1. CHC adsorbed on Hf/N-terminated HfN(100), slab cell with a surface area of 1.03 nm²: RPBE//rev-vdW-DF2 (remark: not checked against measurements; the surface itself rearranges; at best metastable in rev-vdW-DF2; the program warned about an electronic state) mean energy of formation per adsorbate from CH4(g) and H2(g) at 11.7 per nm² 4.58 eV
2. bare Cu(111), N atom (bonded to 2 C and Hf, and to Cu of the surface; one of 3 alike) of intact adsorbed HfCp(NMe2)3, coverage 0.67 per nm²: PBEsol ΔSCF on r²SCAN+rVV10 geometries (remark: its lab check passed, but had no case like this) N 1s core-level binding energy relative to EF (calibrated against one experimental peak) 398.68 eV
3. amorphous InGaZnO4 of low density (5.53 g/cm³), Ga atom (bonded to 4 O at 1.84 to 1.87 Å), defect-free, quenched sample 8: r²SCAN with semicore states (remark: such values missed their lab check; a learned potential made the glass) ⁷¹Ga quadrupolar coupling constant C_Q 12.1 MHz
4. amorphous HfO2 with 6.7 OH/nm², reaction O-H* + MoCl5 → O-MoCl4* + HCl at a full inhibitor layer of ethanol (bound by EtOH + OH* → C2H5O* + H2O; 5.9 per nm²), less one molecule per cell,, lateral cell area 1.19 nm², under 10 Pa of gas: transition-state theory on optB88-vdW//r²SCAN+rVV10 (remark: not checked against measurements; from a constrained structure, not a true saddle; its electronic state is in doubt; one patch of a glass that a learned potential made; the separated products may be too high; with estimated vibrations) log₁₀ of the net reaction rate per surface site (s⁻¹) at 250 °C, side reactions ignored 0.2, log₁₀ of the net reaction rate per surface site (s⁻¹) at 400 °C, side reactions ignored 0.4, log₁₀ of the net reaction rate per surface site (s⁻¹) at 550 °C, side reactions ignored 0.3
5. [WOF4(OH)]⁻ anion in water, six-coordinate octahedral, total spin 0: B3LYP-D4/C-PCM with no outer waters O–H bond length of the H with the most positive partial charge 0.973 Å, ZPVE 64.3 kJ mol⁻¹, coordination number of W 6
6. Σ57 (445)[1-10] symmetric tilt grain boundary in fcc Rh: DFT-PBEsol (remark: the same calculation in r2SCAN missed its lab check) grain boundary energy per unit area 1.220 J/m^2
7. clean TiN(100) slab, Hf atom (bonded to 4 N, and to N of the surface) of intact adsorbed Hf(NMe2)4, at a coverage of 0.86/nm²: PBEsol ΔSCF on r²SCAN+rVV10 geometries (remark: its lab check passed, but had no case like this; its calibration, in a metal, may not carry over; less sure for a transition metal in a compound) Hf 4f7/2 core-level binding energy relative to EF (calibrated against one experimental peak) 15.66 eV
8. methylated amorphous SiO2 with 2.8 Si-CH3/nm² and 1.4 OH/nm² (model of SiOCH), reaction O-H* + Ru(EtCp)2 → O-Ru(EtCp)* + EtCpH (Ru(EtCp)2 = bis(ethylcyclopentadienyl)ruthenium) at a full inhibitor layer of hexamethyldisilazane (bound by SiMe3(NHSiMe3) + H* → SiC3H9* + SiC3H11N; 0.7 per nm²), in-plane cell area 1.45 nm²: r²SCAN+rVV10 (remark: one patch of a glass that a learned potential made; the slab may have a lower form) H–C distance between the reacting atoms in the transition state 1.35 Å, Ru–O distance between the reacting atoms in the transition state 2.15 Å, O–H distance between the reacting atoms in the transition state 1.26 Å, d(Ru–C)_TS, shortest of 5 reacting pairs 2.30 Å, rTS(Ru–C), longest of 5 reacting contacts 3.09 Å